Simulation summary

formula & case & theory & remark & result \\
\hline
bcc Mo(100) roughened by 0.25 monolayer of its own atoms on random lattice sites & mean of 2 samples, 159 Å² surface cell & LAK + Boltzmann transport & the same calculation in r2SCAN missed its lab check; the bare face reconstructs in this cell & degree of diffuse electron scattering, 1 - p (0 when purely specular) 0.801; resistivity size-effect coefficient per surface, Δρ × t, thick-film limit 10.78 μΩ cm nm \\
bcc W(110) roughened by 0.25 monolayer of its own atoms on random lattice sites & average of 2 samples, 114 Å² surface supercell & LAK + Boltzmann transport & the same calculation in r2SCAN missed its lab check & degree of diffuse electron scattering, 1 - p (0 when purely specular) 0.670; Δρ·d per surface, thick-film limit, averaged over current directions 10.93 μΩ cm nm; one surface's contribution to (ρ − ρ_0)d in a thick film with current along [001] 14.62 μΩ cm nm; one surface's contribution to (ρ − ρ_0)d in a thick film with current along [11̄0] 7.23 μΩ cm nm \\
fcc Cu(110) roughened by a compact island of about half a monolayer of its own atoms & cell cross-section parallel to the surface: 108 Å² & PBEsol + Boltzmann transport & the same calculation in r2SCAN missed its lab check & degree of diffuse electron scattering, 1 - p (0 when purely specular) 0.327; Δρ·d per surface, thick-film limit, averaged over current directions 4.29 μΩ cm nm; one surface's contribution to (ρ − ρ_0)d in a thick film with current along [11̄0] 2.97 μΩ cm nm; one surface's contribution to (ρ − ρ_0)d in a thick film with current along [001] 5.60 μΩ cm nm \\
hcp Ru(11-20) with one adsorbed O atom per cell & 80 Å² surface cell & PBEsol + Boltzmann transport & the same calculation in r2SCAN missed its lab check & degree of diffuse electron scattering, 1 - p (0 when purely specular) 0.714; Δρ·d per surface, thick-film limit, averaged over current directions 5.52 μΩ cm nm; one surface's contribution to (ρ − ρ_0)d in a thick film with current along [0001] 2.97 μΩ cm nm; one surface's contribution to (ρ − ρ_0)d in a thick film with current along [11̄00] 8.09 μΩ cm nm; σ_d (diffuse scattering, per defect) 7.8 Å²; defect-induced increase in the resistivity-thickness product, scaled to a defect density of 1 nm⁻² 0.60 μΩ cm nm \\